{"formula": "reaction Ru(Me-amd)2(CO)2(g) + 2 N2H4(g) → Ru(s) + 8 HCN(g) + 2 CO(g) + 9 H2(g)", "case": "Me-amd: N,N'-dimethylacetamidinate", "xc": "RPBE//rev-vdW-DF2", "remark": "this method missed its lab check, putting depositions too far uphill", "electronic reaction energy [eV]": 11.77, "reaction free energy with each gas at 1 bar (200 °C) [eV]": -1.47, "reaction free energy with each gas at 1 bar (300 °C) [eV]": -3.67, "reaction free energy with each gas at 1 bar (400 °C) [eV]": -5.89}
{"formula": "reaction 1/2 [RhCl3]2(g) + Si2H6(g) → RhSi(s) + SiHCl3(g) + 5/2 H2(g)", "xc": "optB88-vdW//rev-vdW-DF2", "remark": "this method missed its lab check, putting depositions too far uphill", "electronic reaction energy [eV]": -5.75, "reaction free energy with each gas at 1 bar (200 °C) [eV]": -6.68, "reaction free energy with each gas at 1 bar (300 °C) [eV]": -6.85, "reaction free energy with each gas at 1 bar (400 °C) [eV]": -7.03}
{"formula": "reaction 2 Ni(dmap)2(g) + SiH3N(CH3)2(g) → Ni2Si(s) + 4 CH3N(CH3)CH2C(CH3)O(g) + CH3NCH2(g) + 4 H2(g)", "case": "dmap: 1-dimethylamino-2-propoxide", "xc": "optB88-vdW//rev-vdW-DF2", "remark": "this method missed its lab check, putting depositions too far uphill", "electronic reaction energy [eV]": 2.14, "reaction free energy with each gas at 1 bar (200 °C) [eV]": -3.72, "reaction free energy with each gas at 1 bar (300 °C) [eV]": -4.76, "reaction free energy with each gas at 1 bar (400 °C) [eV]": -5.80}
{"formula": "reaction Ni(EtCp)2(g) + 2 SiH3N(CH3)2(g) → NiSi2(s) + 2 cyclo[C(CCH2)CHCHCHCH](g) + 2 CH3NCH2(g) + 7 H2(g)", "xc": "optB88-vdW//rev-vdW-DF2", "remark": "this method missed its lab check, putting depositions too far uphill", "electronic reaction energy [eV]": 6.95, "reaction free energy with each gas at 1 bar (200 °C) [eV]": 0.78, "reaction free energy with each gas at 1 bar (300 °C) [eV]": -0.24, "reaction free energy with each gas at 1 bar (400 °C) [eV]": -1.28}